Ni3Sc2Si in P6_3/mmc, #194
functional: PET-OMat-S (machine-learned potential)
atomic volume: 14 Å^3/atom